optB88-vdW//rev-vdW-DF2 run on the reaction Mo(CH2CCH2)* → Mo* + CH2CCH2* on Mo(111) (remark: this method puts whole depositions too far uphill) finished: reaction energy (each species adsorbed separately) = 0.17 eV
rev-vdW-DF2 run on reaction Ru(dmpd)2* + H* → Ru(dmpd)* + Hdmpd* on Ru(10-15), Hdmpd: 2,4-dimethyl-1,3-pentadiene, dmpd: 2,4-dimethylpentadienyl (remark: this method puts whole depositions too far uphill) finished: reaction energy (each species adsorbed separately) = -1.68 eV